{"formula": "cubic Pd4Al(001) surface", "sg": "P213", "case": "13.2 Å thick layer", "xc": "MS-B86bl", "remark": "doubtful: it includes the strain energy of another functional's geometry", "surface energy [J/m²]": 1.7}
{"formula": "alpha-V2O5", "sg": "Pmmn", "case": "(100) surface, 5.3 Å film", "xc": "vdW-DF3-opt2", "remark": "doubtful: it includes the strain energy of another functional's geometry", "surface energy [J/m²]": 0.4}
{"formula": "tetragonal Sr2CaAu2(101) surface", "sg": "P4/mbm", "case": "11.8 Å thick layer", "xc": "MACE-MPA-0 (machine-learned potential)", "surface energy [J/m²]": 0.5}
{"formula": "tetragonal Sr2AlBiO6(100) surface", "sg": "I4/m", "case": "8.3 Å thick layer", "xc": "DFT-HSE06", "surface energy [J/m²]": 1.2}
{"formula": "In3Te", "sg": "P4/mmm", "case": "(110) surface, 11.1 Å film", "xc": "r2SCAN+SOC", "surface energy [J/m²]": 0.3}
{"formula": "triclinic La6CN2(110) surface", "sg": "P-1", "case": "9.2 Å thick layer", "xc": "MACE-MPA-0 (machine-learned potential)", "remark": "doubtful", "surface energy [J/m²]": 0.6}
{"formula": "rhombohedral CaZnPH(11-20) surface", "sg": "R-3m", "case": "9.9 Å thick layer", "xc": "PET-OMAD-S (machine-learned potential)", "surface energy [J/m²]": 0.8}
{"formula": "Pb2PdCl6", "sg": "P21/c", "case": "(001) surface, 4.0 Å film", "xc": "rev-vdW-DF2", "remark": "doubtful: it includes the strain energy of another functional's geometry", "surface energy [J/m²]": 0.2}